Calculated properties

Task: estimate the r²SCAN result for the (20-21) surface of TaMoN2 (space group P-6m2).
Answer: surface energy 2.12 J/m2

Q: What does r²SCAN+rVV10 give for the (1 1 0) ZrSn2N4 surface (space group No. 74)?
A: The surface energy is 1.71 J/m2.

Q: What does r²SCAN+rVV10 give for the (0 1 1) surface plane of uzonite (As4S5)?
A: The surface energy is 0.17 J/m2.

Q: What does r²SCAN+U give for the (1 3 0) CuMg4O5 surface (space group No. 58)?
A: The surface energy is 1.09 J/m2.